Calculated properties

[DFT (LDA)] LuOBr, sheet, two layers, parallel, Br over Lu: CBM depth below vacuum = 3.66 eV
[HSEsol] GaSe, sheet: CBM depth below vacuum = 3.65 eV